Simulation summary

r²SCAN run on NaLaZr2O6 in Pmma, biaxial ε_∥ = +2.4%, (010) plane finished: volume = 13.9 Å³/atom